HSE06 on r2SCAN geometries run on amorphous indium gallium oxide with an atomic In:Ga ratio of 3:1, O atom (bonded to 2 In and 2 Ga; 3.32 Å from the defect) at interstitial H (charge -1; as H on metal; nearest metals In at 1.9 Å, In at 1.9 Å, In at 2.4 Å, In at 3.1 Å and In at 3.2 Å) (remark: such values missed their lab check; a learned potential made the glass; usually not the lowest form at this charge) finished: ¹⁷O quadrupolar coupling constant C_Q = -3.38 MHz
PBEsol ΔSCF on r2SCAN+rVV10 geometries run on clean Cu(100) surface, surface Cu atom (bonded to 8 Cu, and to C of the adsorbate; 0.1 Å above the adsorbate-free surface's top heavy atom) beside intact adsorbed hexafluoroacetylacetone (enol), coverage = 0.99/nm2 (remark: its lab check passed, but had no case like this) finished: Cu 2p3/2 BE (vs. EF, one-point calibration to experiment) = 932.78 eV, Cu 2p3/2 core-level shift with respect to the substrate line = -0.03 eV
HSE06 + transition-state theory with a kT/h prefactor run on a regular O atom near the interface of SiO2 on the polar faces of 4H-SiC, 2.5 Å into the amorphous SiO2 from interface 2, the C face, (000-1), of 4H-SiC against SiO2, total charge +1, reaction: H in a bond of the channel → H on the interface's O (remark: one path at one site in one model; the bonds that change differ from those named; may include a change elsewhere in the stack; not checked against measurements) finished: log10(kf/s⁻¹) with zero-point energy correction at 125 °C = -6.4, log10(kf/s⁻¹) with zero-point energy correction at 400 °C = 1.7, base-10 logarithm of the reverse rate constant (s⁻¹) including zero-point energy at 125 °C = -8.9, base-10 logarithm of the reverse rate constant (s⁻¹) including zero-point energy at 400 °C = 0.2
RPBE//r2SCAN+rVV10 run on hydroxylated rutile SnO₂(110) with terminal OH at 4.7 nm⁻² and bridging OH at 4.7 nm⁻², reaction O-Sn(tBu)(NMe2)2* + H2O → O-Sn(tBu)(NMe2)(OH)* + HNMe2 (co-reactant's ligand exchange; following O-H* + Sn(tBu)(NMe2)3 → O-Sn(tBu)(NMe2)2* + HNMe2; the grafted Sn is bonded to one O of the surface), 1.29 nm² slab cell (remark: r2SCAN+rVV10 missed its lab check on barriers; a lower path may exist; sensitive to the slab's thickness) finished: Ea from the adsorbed state = 0.57 eV, transition-state energy relative to the separated reactants = 0.40 eV
r2SCAN+rVV10 run on MFM capacitor at V = 0 (film: Pca21 Hf₀.₅Zr₀.₅O₂ (001), both electrodes: Mo (110)), 8 cation planes thick, ordered alloy, bcc Mo strained to fit the film, abrupt single-domain model, polarization counted from cubic fluorite, with Nb in place of the metal of the electrode's first plane at its top interface, polarized toward the top interface, planes counted from the interface that the polarization points away from (remark: not checked against measurements) finished: N(EF) in cation plane 1 = 0.089 per eV per cation, N(EF) in cation plane 2 = 0.0054 per eV per cation, N(EF) in cation plane 3 = 0.00029 per eV per cation, N(EF) in cation plane 4 = 3.1e-05 per eV per cation, N(EF) in cation plane 5 = 0.00010 per eV per cation, N(EF) in cation plane 6 = 0.0012 per eV per cation
r2SCAN+rVV10 run on an N vacancy with added H near the interface of h-BN on monolayer MoS2, 1.8 Å into the h-BN from interface 1 (remark: one site in one model; includes a wider rearrangement of the stack; its depth differs with its charge; not checked against measurements) finished: Eb(H) at constant q = +1 (vs. free H atom, Eb > 0 means bound) = 1.73 eV, H binding energy vs. the free atom, positive when bound, EF at the 1L-MoS₂ mid-gap = 2.22 eV, binding energy (positive if bound) relative to a free H atom, Fermi level at the CBM of monolayer MoS₂ = 3.08 eV
r2SCAN ΔSCF run on alpha-quartz GeO₂, Y_Ge-Al_Ge complex, charge 0, atom: O with 1 O at 1.50 Å, 1 Al at 1.87 Å and 1 Y at 2.26 Å, bonded to the defect's own O (remark: such values missed their lab check) finished: O 1s BE shift vs. pristine crystal = 1.15 eV, initial-state contribution to the O 1s core-level shift relative to the perfect crystal = 1.15 eV, core-hole screening component of the oxygen 1s XPS chemical shift vs. the defect-free crystal = 0.00 eV
r2SCAN ΔSCF run on low-density non-crystalline InGaZnO₄ (mass density 5.24 g/cm³), hydroxyl's O at interstitial H (charge -1; with two electrons trapped on metals) (remark: a learned potential made the glass; without the cell's charged background, about 0.2 eV higher per unit of positive charge; some sites may ionize in a larger cell; some sites aren't minima in HSE06; most sites include a lasting rearrangement of the glass; most sites are probably less stable than at charge +1) finished: average O 1s BE shift for the 7 sites with 1 In and 1 Zn nearest neighbors (vs. the O mean in the defect-free film) = 0.78 eV, average O 1s BE shift for the 4 sites with 1 In and 2 Zn nearest neighbors (vs. the O mean in the defect-free film) = 1.25 eV
LAK on r2SCAN geometries run on amorphous indium gallium zinc oxide with an atomic ratio of In:Ga:Zn = 1:3:6, Ga atom (bonded to 4 O at 1.79 to 1.88 Å), sample 7, generated by quenching, no defect introduced (remark: such values missed their lab check; a learned potential made the glass) finished: ⁷¹Ga NMR quadrupolar coupling parameter C_Q = -16.6 MHz
r2SCAN+rVV10 run on amorphous Ga2O3, reaction Ga-O + HCl → Ga-Cl + H-O of one molecule with one Ga-O bond, at one 1.85 Å bond picked as typical, with the attacked Ga bonded to 4 O, and the leaving O to 3 Ga at angles of 113° and 130° to the bond (remark: this method missed its lab check on reaction energies; a learned potential made the glass; other bonds change too; the search is unsure in glasses with a metal; the molecule falls apart with no barrier; the attacked bond doesn't fully break; includes a lasting rearrangement of the glass) finished: Gibbs free energy of reaction at 25 °C with each gas at 1 bar = 0.90 eV, Gibbs free energy of reaction at 400 °C with each gas at 1 bar = 1.51 eV, Gibbs free energy of reaction at 900 °C with each gas at 1 bar = 2.32 eV
LAK on r2SCAN geometries run on amorphous In-Zn oxide (In:Zn = 1:2), O atom (bonded to 2 In and 1 Zn; 2.59 Å from the defect) at an O vacancy holding one H (charge -1; as H on metal; the missing O was bonded to 3 In and 1 Zn; nearest metals In at 2.2 Å, In at 2.2 Å, Zn at 2.3 Å, In at 2.3 Å and In at 3.1 Å) (remark: such values missed their lab check; a learned potential made the glass; it may ionize in a larger cell; metals trap two of the electrons, and in HSE06 such forms are almost never as stable as charge +1) finished: ¹⁷O quadrupolar coupling constant C_Q = 4.47 MHz
rev-vdW-DF2//r2SCAN+rVV10 run on amorphous-phase ZrF₄, reaction Zr* + 4 F* + 4 C2H6(g) → Zr vacancy + Zr(C2H5)4(g) + 4 HF(g) at a top Zr atom (originally bonded to 6 F), lateral cell area of 1.39 nm² (remark: r2SCAN+rVV10 missed its lab check on which materials etch; one site of one small amorphous model) finished: overall reaction energy per atom removed = 12.48 eV
GGA-PBEsol run on diffusion of zinc along the Σ3 (112)[1-10] symmetrical tilt grain boundary in face-centered cubic rhodium (remark: the same calculation in r2SCAN missed its lab check) finished: energy of Zn in the substitutional position above its ground-state configuration there = 0.00 eV, energy of the Zn_Rh–V_Rh pair relative to the most stable Zn state there = 1.60 eV, relative energy of the Zn interstitial or interstitialcy, referenced to the most stable Zn state there = 2.04 eV
HSE06-D3//r2SCAN+rVV10 run on acetylacetone (enol) adsorbed on GaN(10-10), with one NH2 on each top Ga and one H on each top N, coverage 1.01 × 10¹⁴ cm⁻², molecular state (remark: not checked against measurements; at best metastable, as a reacted form is lower in r2SCAN+rVV10) finished: energy of adsorption, negative when adsorption is favorable = -0.58 eV
rev-vdW-DF2 run on atomic sulfur incorporated interstitially just below the Si-terminated (10-12) facet of TaSi₂, 1.0 S nm⁻², minimum-energy site for 2.15 Å ≤ depth ≤ 4.3 Å (remark: a host atom moved far off its site; metastable, as a structure with a displaced host atom lies over 1 eV lower) finished: lowest of the three vibrational frequencies of S (host atoms fixed) = 189 cm-1, median of the three sulfur vibration frequencies in the rigid-lattice approximation = 327 cm-1, S vibrational frequency (highest of three modes, frozen lattice) = 498 cm-1
DD-PBE0 on HSE06 geometries run on monoclinic ZrO₂ (space group P2₁/c), point defect Pd_Zr, charge -3, spin 1/2, about C1 symmetry, nucleus: Pd with 4 O at 2.09 to 2.26 Å, part of the defect and with the most spin (remark: transition-metal guests' couplings missed their lab check; the orbital term is left out, and may be large) finished: isotropic ¹⁰⁵Pd hyperfine coupling a = 134 MHz, ¹⁰⁵Pd axial hyperfine constant b (with A∥ = a + 2b) = 43.2 MHz
r2SCAN ΔSCF on r2SCAN+rVV10 geometries run on Al₂O₃(0001) (α phase, fluorinated, bridging F: 15.3 nm⁻²), surface Al atom (bonded to 2 F and 3 O; 1.1 Å below the adsorbate-free surface's top heavy atom) beside reacted CH2 (turned into CH2F (with F from the slab, on Al)), coverage = 0.73/nm2 (remark: its lab check passed, but had no case like this; other products may be lower) finished: Al 2p3/2 core-level shift with respect to the substrate line = 0.45 eV, initial-state contribution to the Al 2p3/2 core-level shift relative to the substrate peak = 0.36 eV, final-state contribution to the Al 2p3/2 core-level shift relative to the substrate peak = 0.09 eV
RPBE on r2SCAN geometries run on RhSi (space group Pnma), Mg migration by the vacancy mechanism, on Si's site, paired with a vacancy of Si, axes b < a < c (remark: the same calculation in r2SCAN missed its lab check) finished: extrinsic diffusion activation energy (fixed vacancy concentration) = 0.72 eV
PBEsol on HSE06 geometries run on zinc-blende GaAs (space group F-43m), point defect Irᵢ, charge +2, spin 1/2, about Cs symmetry, nucleus: Ga with 1 Ir at 2.43 Å, 3 As at 2.66 to 2.74 Å and 3 Ga at 2.67 to 2.70 Å, part of the defect, 2.43 Å from the atom with the most spin (remark: the isotropic part lacks core polarization) finished: isotropic hyperfine parameter a(⁶⁹Ga) = -20.2 MHz, axial hyperfine coupling constant b of ⁶⁹Ga (with A∥ = a + 2b) = 1.91 MHz
r2SCAN+rVV10//rev-vdW-DF2 run on Mo(NH₃)(PF₃)₅* → Mo(NH₃)(PF₃)₄* + PF₃* on the Mo/N-terminated β-Mo₂N(001) surface (remark: this method puts whole depositions too far uphill) finished: reaction energy relative to isolated adsorbed species, without coadsorbate interactions = -2.08 eV
r2SCAN+rVV10 run on O vacancy with added NH near the interface of amorphous HfO₂ on single-layer WS₂, 1.1 angstroms inside the HfO₂ (amorphous) from interface 1 (remark: one site in one model; the defect moves or rebonds away from this site; a lower structure may be missing; not checked against measurements) finished: binding energy (positive if bound) relative to a free NH radical (Fermi level at mid-gap of monolayer WS2) = 3.04 eV, binding energy (positive if bound) relative to a free NH radical (Fermi level at the CBM of monolayer WS2) = 4.75 eV
ωB97M-V/SMD//B3LYP-D4 run on HF₂⁻ attack on Si(SiH₃)₃–Br (molecular model of silicon after a halogen etch) in water with rupture of the Si–Br bond, plus 2 explicit H2O, etchant conc. 1 M, proceeding associatively (remark: this method missed its lab check) finished: electronic energy of the reactant complex relative to the isolated reactants = -37.3 kJ mol⁻¹, relative electronic energy of the adduct intermediate (separated reactants set to zero) = -78.9 kJ mol⁻¹, electronic energy of the product complex relative to the isolated reactants = -94.4 kJ mol⁻¹
LDA run on Y- and W-codoped o-ZrO₂ (Pca2₁), Y at 6.25% and W at 3.12% of the cation sublattice, all stresses relaxed to zero, one SQS model Zr₂₉Y₂WO₆₄, homogeneous (not domain-wall) switching with polar and spacer layers swapped (remark: not checked against measurements) finished: barrier height for polarization switching = 29.9 meV per formula unit, energy of the polarization-reversed state with respect to the starting state, for a fixed dopant arrangement = 0.2 meV per formula unit, Ps along c (ΔP/2) = 55.7 μC/cm2
RPBE//rev-vdW-DF2 run on Al(CH3)3 adsorbed on Al-terminated θ-CuAl2(001) precovered with 1.1 iPr-amd per nm², 1.83 nm² cell, iPr-amd: N,N'-diisopropylacetamidinate (remark: the same calculation in rev-vdW-DF2 missed its lab check on clean surfaces) finished: Ead (negative = bound) = 0.29 eV